Calculated properties

compound, symmetry, case, functional, remark, result
SrVSi2O7, P2_1/m, "aluminum on the vanadium site (Al_V), 1/4 substitution", HSE06, doubtful, calculated largest gap near EF 1.141 eV
Ca2Pd3Sb2, C2/m, "neutral Sb vacancy, 28-atom cell, from the pure elements", AM05, doubtful: it includes the strain energy of another functional's geometry, E_f 2.41 eV
HfZrAg, P4/nmm, "neutral hafnium-site vacancy (V_Hf), supercell of 24 atoms", r2SCAN, -, average outward displacement of the defect's nearest neighbors -0.007 Å; maximum host-atom displacement 0.068 Å
(110)-oriented MnNi2Zn surface, Fm-3m, 8.0 Å thick film, r2SCAN, -, surface energy per unit area 1.96 J/m^2
Rh2CoSe6, C2/m, "(110) surface, 10.7 Å film", HSE06, doubtful: it includes the strain energy of another functional's geometry, surface energy per unit area 1.20 J/m^2
(010)-oriented WMo2Ge6 surface, Immm, 16.4 Å thick film, HSEsol, -, work function φ 4.52 eV
Sr2Cu3Ga4Ge, P-4m2, "aluminum on the germanium site (Al_Ge), 1/4 substitution", r²SCAN+rVV10, -, DOS within ~0.4 eV of EF 0.372 states/eV per atom
KInS, Cmcm, "arsenic on the sulfur site (As_S), 1/12 substitution", r²SCAN+D3(BJ)-ATM, doubtful, energy of substitution 2.17 eV